DFT results

| compound | symmetry | system | experimental value | theory | remark | result |
|---|---|---|---|---|---|---|
| Cu₂PF | P-4m2 | - | - | PBE+D3(BJ) | doubtful: it relaxed to a cell whose proportions differ from the given one's by over 8% | formation enthalpy -0.38 eV per atom |
| In₄SbAs₃ | P-43m | (001)-plane biaxial strain: +1% | - | DFT (PBEsol) | - | mean atomic volume 29.8 A^3/atom |
| HfTiSe₂Te₂ | - | two-dimensional crystal, strained +2% along both in-plane axes | - | r2SCAN meta-GGA | doubtful | average DOS within approximately ±0.2 eV of the Fermi level 0.184 states/eV per atom |
| Cu₄In₃AlO₈ | C2/m | +1.5% biaxial strain in (001), no Poisson relaxation | - | DFT (PBEsol) | - | mean NN distance 1.921 Å; shortest center-to-vertex distance in the Cu coordination polyhedron 1.833 Å; d_max from Cu to its first coordination shell 1.891 Å |
| Ti4VN5 | R-3m | +2.25% biaxial strain in the (11-20) plane, other dimensions held | - | DFT-LDA | - | average DOS within approximately ±0.2 eV of the Fermi level 0.496 states/eV per atom |
| WMoRuO9 | P4mm | - | - | SevenNet-0 (machine-learned potential) | - | mean atomic volume 14.3 A^3/atom |
| Hf₄CN₃ | Cmmm | ε = +1.5% along [010], all other strain components zero | - | DFT (PBEsol) | - | average DOS within approximately ±0.2 eV of the Fermi level 0.244 states/eV per atom; elastic strain energy 4.657 meV per atom; σ_uniaxial (tensile > 0) 8.307 GPa |
| LaScSi₂O₇ | C2 | - | - | DFT (PBEsol) | - | calculated direct gap E_g,dir 4.919 eV |
| wurtzite BP | - | P = 2.5 GPa | - | WC | - | lowest optical phonon frequency at Γ (imaginary shown as negative) 204.9 cm^-1 |
| Cs₂TiF₆ | P-3m1 | - | - | PET-MAD-S 1.6 (machine-learned potential) | - | formation enthalpy -3.58 eV per atom |
| Cr₂Se₃ | R-3 | - | Cr2Se3 (phase not stated): formation enthalpy = -268 kJ/mol (derived from transport rate data, chemical transport rates) | r2SCAN meta-GGA | doubtful: it includes the strain energy of another functional's geometry | formation enthalpy -0.78 eV per atom |
| Al₄N₃F₃ | C2 | (001)-plane biaxial strain: -1% | - | PET-OMAD-S+D3(BJ) (machine-learned potential) | - | elastic strain energy 2.190 meV per atom; average of the two in-plane principal stresses (tension taken as positive) -3.753 GPa |
| CsCl-type RuSi | - | (110)-plane biaxial strain: -1.5% | - | PET-MAD-S 1.6 (machine-learned potential) | - | mean atomic volume 12.1 A^3/atom |
| SnGeO₄ | Cmmm | - | - | MACE-MPA-0 (machine-learned potential) | - | mean atomic volume 11.1 A^3/atom |
| Ga₃Al₂P₄As | Cm | uniaxial strain ∥ [001]: +3% | - | GLLB-SC | - | calculated direct gap E_g,dir 2.660 eV |
| LaBiAl2O6 | P42/mcm | +1.5% uniaxial strain along [100], other dimensions held | - | DFT (PBEsol) | - | elastic strain energy 2.402 meV per atom; σ_uniaxial (tensile > 0) 5.161 GPa |